DFT results

| compound | symmetry | measured | theory | calculated band-gap energy [eV] |
|---|---|---|---|---|
| TlYTe<sub>2</sub> | R-3m, no. 166 | - | r²SCAN+rVV10 | 0.8 |
| scheelite-type YVO4 | I41/a | YVO4 (I41/amd): band gap = 3.7 eV (phosphor host, Eu activated) | r²SCAN | 3.2 |
| MnSnO<sub>4</sub> | I4<sub>1</sub>md, no. 109 | - | HSE06 | 2.4 |
| La<sub>3</sub>BiS<sub>6</sub> | P2<sub>1</sub>/m, no. 11 | - | HSE06 | 1.8 |
| Mg<sub>4</sub>Ta<sub>6</sub>O<sub>19</sub> | I23, no. 197 | - | HSE06 | 4.5 |
| Ta<sub>3</sub>Mo | Immm, no. 71 | - | r²SCAN | 0.0 |
| HgHfS2 | R-3m | - | HSE06 | 0.5 |
| Cu2SnTeSe2 | Cmc21 | - | HSE06+D3 | 0.7 |